DFT (r2SCAN) predicts that the magnesium zinc tin fluoride MgZnSnF6 in P312 has a highest polar longitudinal frequency of 515 cm-1. DFT (r2SCAN) gives alpha-Sr3(PO4)2 in R-3m a highest polar longitudinal frequency of 1154 cm-1. DFT (r2SCAN) predicts that the magnesium zinc palladium oxide MgZnPdO4 in Imma has a highest polar longitudinal frequency of 687 cm-1. DFT (r2SCAN) predicts that the barium calcium indium oxide BaCa2In6O12 in P-6 has a highest polar longitudinal frequency of 618 cm-1. DFT (r2SCAN) predicts that α-B3NdO6 has a highest polar longitudinal frequency of 1570 cm-1. r2SCAN and HSE06 predicts that the potassium sodium copper fluoride K2NaCuF6 in Fm-3m has a highest polar longitudinal frequency of 561 cm-1. r2SCAN and r2SCAN+rVV10 gives CuIn5S4Se4 in P-42m a highest polar longitudinal frequency of 349 cm-1. DFT (r2SCAN) gives PbP7 in P21/c a highest polar longitudinal frequency of 488 cm-1. r2SCAN and HSE06 gives CuHO4P in R-3 a highest polar longitudinal frequency of 3365 cm-1. DFT (r2SCAN) predicts that the sodium gold fluoride NaAuF4 in I4/mcm has a highest polar longitudinal frequency of 626 cm-1. r2SCAN and r2SCAN+rVV10 gives β-BiCsS2 a highest polar longitudinal frequency of 326 cm-1. DFT (r2SCAN) gives the aluminum tantalum oxide AlTaO4 in Pnc2 a highest polar longitudinal frequency of 888 cm-1. DFT (r2SCAN) gives alpha-Mg2V2O7 in P21/c a highest polar longitudinal frequency of 1025 cm-1. DFT (r2SCAN) predicts that the lanthanum scandium oxide La3ScO6 in R-3 has a highest polar longitudinal frequency of 582 cm-1. r2SCAN+U and HSE06 gives the nickel chromium oxide NiCrO4 in Cmcm a highest polar longitudinal frequency of 1024 cm-1. r2SCAN+rVV10 and HSE06 predicts that La3AlVSe7 in P63 has a highest polar longitudinal frequency of 396 cm-1. r2SCAN and PBEsol predicts that LaO3 in Cmcm has a highest polar longitudinal frequency of 1029 cm-1. r2SCAN+rVV10 and HSE06 predicts that the rubidium manganese telluride Rb2MnTe2 in Ibam has a highest polar longitudinal frequency of 201 cm-1. r2SCAN and r2SCAN+rVV10 gives TcO3F in P21/c a highest polar longitudinal frequency of 1028 cm-1. r2SCAN+rVV10 and HSE06 predicts that the vanadium oxide VO3 in C2/m has a highest polar longitudinal frequency of 1137 cm-1. r2SCAN+U and PBEsol+U gives CrO7P2Sr in P2_1/c a highest polar longitudinal frequency of 1201 cm-1. DFT (r2SCAN) gives Cu2O2SSeY2 in P4mm a highest polar longitudinal frequency of 590 cm-1. r2SCAN+rVV10 and PBEsol+U predicts that AgMn2InTe4 in I-42m has a highest polar longitudinal frequency of 207 cm-1. DFT (r2SCAN) predicts that CaSiO3 in P21/m has a highest polar longitudinal frequency of 1119 cm-1.